Calculated properties

## freestanding (011)-oriented Hf₀.₅Zr₀.₅O₂ thin film 8 cation layers thick, cut from the ferroelectric orthorhombic Pca2_1 phase, polar axis c, Hf and Zr in alternate planes, at +1.5% biaxial strain, with 1 × (OH⁻ added on the positive face and H⁺ added on the negative face) per 39 Å² cell
r2SCAN+rVV10 results
remark: not checked against measurements; rough, as the bare film leaves this phase
formation energy per pair of surface charges from the clean film and H₂O (negative when energetically favoured): -1.285 eV

## a free-standing (100) film of 8 cation layers cut from tetragonal (P42/nmc) ZrO2, indexed on a 3.6 × 3.6 × 5.2 Å cell, with 2 H2O taken up on each face per 37 Å² cell
r2SCAN on r2SCAN+rVV10 geometries results
remark: the same calculation in r2SCAN+rVV10 missed its lab check; rough, as the bare film leaves this phase
integral adsorption energy per H₂O, starting from the uncovered film (negative for exothermic uptake): -1.321 eV